Computed values

r²SCAN run on (010)-oriented triclinic BaMg2(BO3)2 surface (P-1), top layer O, then O and MgB finished: surface energy = 0.60 J/m²